Calculated properties

* interstitial fluorine in amorphous indium gallium zinc oxide (In:Ga:Zn = 5:1:6), fluoride site in the -1 state, F–cation distances 2.09 Å (In) and 2.09 Å (Zn), EF at the CB edge, ref. ½F2: DFT (r2SCAN) (remark: a learned potential made the glass; not checked against measurements; one site in one model) defect formation energy E^f[X^q] for q = -1 -2.97 eV
* single Cu atom on free-standing monolayer 1H-WSe2 with a V_WSe3 vacancy complex (one W and three neighbouring Se, cut from the upper face): HSE06+rVV10 on r2SCAN+rVV10 geometries (remark: not checked against measurements; leaving the opening costs more) out-of-plane diffusion barrier across the sheet from the top side, from the landing site 0.03 eV
* atomic Si adsorbed on Ir(111): optB88-vdW//rev-vdW-DF2 (remark: the same calculation in rev-vdW-DF2 missed its lab check) formation energy relative to SiH4(g) and H2(g) -1.48 eV
* interstitial O in amorphous InGaZnO4 of low density (5.24 g/cm³), at a site where it rests at charge 0 as a peroxide ion, with O bonded to Ga at 1.89 Å, Zn at 2.11 Å, and O bonded to Ga at 1.93 Å, Zn at 2.18 Å: hybrid DFT (HSE06) (remark: a learned potential made the glass; not checked against measurements, and a related check on crystals missed; a single hole may be bound too weakly; one site in one model; a lower form of another sort isn't counted) (0/-) acceptor level below the conduction band 0.25 eV, (-/2-) double acceptor level below the conduction band 1.92 eV, (0/-) acceptor level above the valence band 2.23 eV, (-/2-) double acceptor level above the valence band 0.56 eV
* the aqueous cleavage of the Ge-Ge bond of Ge(GeH3)(OH)2-GeH3 (a cluster model of germanium) by HF2⁻ with NH4⁺, 3 further explicit waters, etchant at 1 mol/L, its parts already together, direct path with no adduct: ωB97M-V/SMD//B3LYP-D4 (remark: this method missed its lab check) complexation free energy at 25 °C (reactant complex minus separated reactants) 15.5 kJ mol⁻¹, Gibbs free energy change from the isolated reactants to the first transition state, where the germanium–fluorine bond forms and the germanium–germanium bond breaks, at 25 °C 125.0 kJ mol⁻¹, G(intermediate) − G(separated reactants) at 25 °C (bond broken, new group on the center) 117.4 kJ mol⁻¹, G_rel of the 2nd TS (H transfer, 25 °C, reference: reactants at infinite separation) 119.2 kJ mol⁻¹, ΔG of the product complex vs. separated reactants (25 °C) 10.8 kJ mol⁻¹
* adatom of H on free-standing monolayer MoS2 (2H) under 2% biaxial tension: hybrid DFT (HSE06) (remark: such sites, shapes and spins missed their lab check) H height above the top atomic layer in charge state 0 1.12 Å, atomic charge of H by Bader partitioning, total charge 0 0.03 e, net magnetic moment from spin at q = -1 0.0 Bohr magnetons, dNN(H–S), q = -1 1.39 Å, H height above the top atomic layer in charge state -1 1.09 Å, atomic charge of H by Bader partitioning, total charge -1 -0.04 e
* monoclinic zirconium(IV) oxide, palladium replacing zirconium, ground-state configuration in each charge state: DFT (r2SCAN) (remark: not checked against measurements) relaxation volume (charge state -1, electron reservoir at the VBM) 4.0 Å^3, relaxation volume at charge -1, Fermi level at the bottom of the conduction band 3.8 Å^3
* clean (110) face of InP, reaction Zn(CH3)2(g) → ZnCH3* + CH3* (dissociative adsorption; ZnCH3 goes to the P atom and CH3 to the In atom) at two bonded surface atoms (bare In and bare P), cell cross-section 1.47 nm² parallel to the surface: HSE06-D3(BJ)//r2SCAN+rVV10 (remark: r2SCAN+rVV10 missed its lab check on barriers) activation energy from the adsorbed state 0.42 eV, ETS relative to separated reactants -0.63 eV, reverse activation energy 0.85 eV, overall barrier height, largest energy difference between any state and a later, higher one 0.42 eV